1. a free-standing (101) film of 8 cation layers cut from polar orthorhombic (Pca21) HfO2, polar axis c, at -1.5% biaxial strain, bare, faces named by its polarization as cut: r²SCAN+rVV10 (remark: not checked against measurements) bulk in-plane stress parallel to the 4.94 Å cell axis at the film's strain (negative if compressive) -6.95 GPa, σyy of the identically strained bulk (in-plane y ⊥ 4.94 Å lattice vector, tensile > 0) -6.37 GPa, magnitude of the in-plane shear component of the bulk stress tensor at the same strain (x along the 4.94 Å cell vector) 0.06 GPa
2. glassy InGaZnO4, O atom (neighbours Ga at 1.91 Å (which has 4 O), Ga at 2.01 Å (4 O), Zn at 2.07 Å (5 O), In at 2.16 Å (5 O); 2.56 Å from the defect) at an O vacancy holding one H (charge +1; as H on metal; the missing O was bonded to 3 In and 1 Ga; nearest metals Ga at 1.9 Å, In at 2.2 Å, In at 2.4 Å, In at 2.6 Å and Ga at 3.6 Å): HSE06 on r²SCAN geometries (remark: such values missed their lab check; a learned potential made the glass) oxygen-17 quadrupolar coupling C_Q -1.98 MHz, EFG asymmetry parameter η 0.76
3. amorphous Ta2O5 with 4.7 OH per nm², reaction [C6H6N]* + MoO2Cl2 → Cl* + [C6H6N]MoO2Cl at a full inhibitor layer of aniline (bound by aniline + OH* → C6H6N* + H2O; 3.9 per nm²), less one molecule per cell,, 1.27 nm² cell, gas at 10 Pa: transition-state theory on rev-vdW-DF2//r²SCAN+rVV10 (remark: not checked against measurements; in the adsorbed product the ligand only bridges to the surface; one patch of a glass that a learned potential made; the slab has a lower form; with estimated vibrations) log10 of the net turnover frequency in s⁻¹ at 250 °C, neglecting competing reactions -3.1, log10 of the net turnover frequency in s⁻¹ at 400 °C, neglecting competing reactions -2.6, log10 of the net turnover frequency in s⁻¹ at 550 °C, neglecting competing reactions -2.3
4. splitting of a free GaF2I molecule into neutral GaF2 and I fragments: PBE0-D3(BJ)//ωB97X-D3(BJ) (remark: not checked against measurements) bond dissociation energy D_0 2.92 eV
5. isolated AlN(11-20) slab of 10 cation planes built from the P6_3mc wurtzite phase, bare surfaces: r²SCAN+rVV10 (remark: not checked against measurements) average cation Bader charge in cation layer 1 from the surface (averaged over both surfaces) 2.35 e, average cation Bader charge in cation layer 2 from the surface (averaged over both surfaces) 2.42 e, average cation Bader charge in cation layer 3 from the surface (averaged over both surfaces) 2.41 e, average cation Bader charge in cation layer 4 from the surface (averaged over both surfaces) 2.42 e, average cation Bader charge in cation layer 5 from the surface (averaged over both surfaces) 2.42 e
6. Al-terminated γ-TiAl(110) surface with one topmost-layer Al atom replaced by C, 4-atom reference cell for Miller indices, C off its nominal site in the optimized geometry: r²SCAN+rVV10 on rescaled rev-vdW-DF2 geometries (remark: the same calculation in rev-vdW-DF2 missed its lab check on pure metals; the slab may have a lower magnetic state) substitution energy of C for Al (C referenced to gas-phase CH4 minus 2 H2, Al to solid Al) 2.55 eV, segregation energy relative to the equivalent site 5.5 Å below the surface (negative if this site is favored) -0.90 eV
7. wurtzite AlN with Ga on 8.33% of the cation sites and Lu on 8.33% of the cation sites, stress-free, one quasi-random Al40Ga4Lu4N48 cell: HSE (remark: this method missed its lab check) computed energy band gap (counting any defect levels) 4.96 eV
8. O-deficient, B-doped monoclinic HfO2 (P21/c), 12.5% of cation sites holding B and 3.12% of O sites empty for charge neutrality, zero pressure, one Hf28B4O62 SQS: r²SCAN+rVV10 εr^S (static, mean) 15.3, minimum principal value of the static relative permittivity tensor at fixed strain 13.4, intermediate principal static dielectric constant at constant strain 15.6, maximum principal value of the clamped static dielectric tensor (constant strain) 16.9
9. Li2AgSn in Fm-3m, #225, relaxed using the r2SCAN functional: PBEsol + Boltzmann transport with a constant relaxation time (remark: the same calculation in r2SCAN missed its lab check on Hall coefficients for a constant mean free path; the lattice has imaginary phonons at 295 K in one or more functionals) ordinary Hall coefficient R0 in the weak-field limit at 295 K (negative for electron-like carriers) 0.207 ×10⁻¹⁰ m³/C
10. gaseous Sc(MeCp)3, name: tris(methylcyclopentadienyl)scandium: ωB97X-D3(BJ) zero point energy (ZPE) 9.220 eV
11. BaPdAs2 in Cmcm, #63, geometry optimized at the r²SCAN level, axis convention c < a < b: GGA-PBEsol G/A (ballistic) across (001) 0.393 ×10¹⁵ S/m², G/A (ballistic) across (100) 0.322 ×10¹⁵ S/m², G/A (ballistic) across (010) 0.161 ×10¹⁵ S/m², G/A (ballistic) across (110) 0.315 ×10¹⁵ S/m², G/A (ballistic) across (101) 0.387 ×10¹⁵ S/m², G/A (ballistic) across (011) 0.386 ×10¹⁵ S/m²
12. process CHI2(g) + e⁻ → CI2(g) + H⁺(g) + 2e⁻: r²SCAN-D4//ωB97X-D3(BJ) (remark: not checked against measurements) thermodynamic threshold energy at 0 K 17.50 eV
13. adsorbate-free Ta(110) surface, ordered monolayer of the thiol C6H6S (R-SH → RS* + ½ H2, R = phenyl), surface density 4.35 molecules per nm², 2 in each cell: rev-vdW-DF2 (remark: this kind of calculation missed its lab check) coating thickness t (highest atom of the surface before coating to highest atom of the monolayer, H ignored) 6.2 angstrom
14. Al0.25Ga0.75N with Si3N4 films on its polar faces, N atom (bonded to 1 Si at 1.91 Å and 3 Ga at 1.97 to 2.17 Å; 5.1 Å from the defect's centre; 0.6 Å into the Al0.25Ga0.75N from the interface at the N face (000-1) of Al0.25Ga0.75N) at an N vacancy (charge +3; 2.3 Å into the amorphous Si3N4 from the interface at the N face (000-1) of Al0.25Ga0.75N) in a stack: HSE06 ΔSCF (remark: atoms' shifts narrowly missed their lab check; one small model of the interface; includes a wider rearrangement of the stack) ΔBE (N 1s, same atom, with defect minus without) 2.17 eV
15. hydroxylated beta-Ga2O3 (010) surface with 5.8 terminal and 5.8 bridging OH groups per square nanometre, reaction (O)2GaMe* + H2O → (O)2Ga(OH)* + CH4 (co-reactant's ligand exchange; following O-H* + GaMe3 → O-GaMe2* + CH4 and then O-H* + O-GaMe2* → (O)2GaMe* + CH4; the grafted Ga is bonded to two O and two OH of the surface), 1.37 nm² surface cell: HSE06-D3(BJ)//r²SCAN+rVV10 (remark: not checked against measurements) adsorption energy before reaction (negative if bound) -1.05 eV, energy of the separated products relative to the separated reactants -0.37 eV, reaction energy for the lowest-energy site found, between separated reactants and separated products -0.76 eV, reaction energy excluding product desorption (separated reactants to adsorbed products) -0.63 eV, product desorption energy 0.25 eV
16. surface-hydroxylated m-ZrO2(-111) (4.5 OH_br/nm²), surface Zr atom (bonded to 6 O, and to Cl of the adsorbate; 1.6 Å below the adsorbate-free surface's top heavy atom; one of 2 alike) beside reacted Si(nPr)Cl3 (split into C3H7Cl2Si (on O and Zr) and Cl (on Zr)), surface concentration Γ = 0.75 nm⁻²: PBEsol ΔSCF on r²SCAN+rVV10 geometries (remark: its lab check passed, but had no case like this; its calibration, in a metal, may not carry over; other products may be lower; less sure for a transition metal in a compound) Zr 3d5/2 XPS binding energy referred to the vacuum level of the surface before adsorption and calibrated to a single measured peak 185.87 eV
17. CuAl in C2/m, #12, Si replacing Al, Al 4i site having Cu as its 1NN at 2.50 Å, cell setting with β = 125°: RPBE (remark: not checked against measurements) formation energy relative to the most stable Si site in the extreme Cu-rich limit, where a native defect has zero formation energy 0.12 eV, formation energy relative to the most stable Si site in the extreme Al-rich limit, where a native defect has zero formation energy 0.29 eV, formation energy relative to the most stable Si site, at the midpoint of the chemical potential range 0.12 eV
18. sigma-5 (210)[001] symmetric tilt grain boundary in fcc Ir with B impurity, 0.83 nm² per solute atom: GGA-PBEsol (remark: the same calculation in r2SCAN missed its lab check) E_seg,min (from a bulk Ir interstitial site, negative if bound) -1.90 eV
19. gas-phase reaction AlEtCl2 → AlHCl2 + C2H4: PBE0-D3(BJ) (remark: not checked against measurements) ΔH_rxn at 298 K 144.6 kJ mol⁻¹, ΔS of reaction at T = 298 K and p = 1 bar 140 J/(mol K)
20. freestanding (110)-oriented film of SnO2 in the α-PbO2 structure (Pbcn, 5 cation layers thick), clean slab, indexed to a 4.7 × 5.7 × 5.2 Å bulk cell: one-shot HSE06 on r²SCAN+rVV10 orbitals and geometries (remark: not checked against measurements; a one-shot gap may be too wide; the k-mesh can miss a band edge) electron affinity averaged over both surfaces 5.54 eV, computed energy band gap (counting any surface states) 2.77 eV
21. gas-phase dissociative electron attachment e⁻ + SiHMe2Cl → SiHMe2⁻ + Cl: ωB97M-V//ωB97X-D3(BJ) (remark: not checked against measurements) thermodynamic threshold energy at 0 K 4.03 eV
22. CH3CHCH2 on Al/Rh-terminated RhAl(110): r²SCAN+rVV10//rev-vdW-DF2 (remark: the same calculation in rev-vdW-DF2 missed its lab check) ΔE_ads (negative for stable adsorption) -1.19 eV, formation energy relative to CH4(g) and H2(g) 1.97 eV
23. amorphous Si3N4 surface with 4.3 NH2 nm⁻² and 4.3 NH nm⁻², reaction N-H* + Hf(NEtMe)4 → N-Hf(NEtMe)3* + HNEtMe (Hf(NEtMe)4 = tetrakis(ethylmethylamido)hafnium) at a full inhibitor layer of acetic acid (bound by AcOH + NH2* → C2H3O2* + NH3; 4.3 per nm²), 1.16 nm² supercell: optB88-vdW//r²SCAN+rVV10 (remark: not checked against measurements; its edge-sharing tetrahedra may be unusually reactive; one patch of a glass that a learned potential made; the slab has a lower form) ΔE‡ relative to the separated reactants 0.65 eV, shift of the transition-state energy by the inhibitor, inhibited less uninhibited surface, each at its best site 1.60 eV, ΔEr for forming the adsorbed products from the non-interacting reactants 0.26 eV, reaction energy between isolated reactants and isolated products -0.43 eV
24. gaseous Hf(OH)3, name: trihydroxohafnium: binary-encounter-Bethe (BEB) theory on Hartree-Fock orbitals with an ωB97M-V threshold (remark: not checked against measurements; Hartree-Fock's electronic state may differ from DFT's) maximum total EI cross section 9.74 Å², electron energy at the ionization cross section maximum 85 eV